Simulation summary

With r²SCAN, we obtain for Ca2ScAlO in #123 an E_f of -1.40 eV atom⁻¹.
Calculations on Li8Hg3 in #166 with r²SCAN yield an E_f of -0.29 eV atom⁻¹.
With r²SCAN, we obtain for Ti2NiIrCu2Ga2 in #115 an E_f of -0.49 eV atom⁻¹.
Calculations on Sc6Si2SeS3 in #12 with r²SCAN yield an E_f of -1.64 eV atom⁻¹.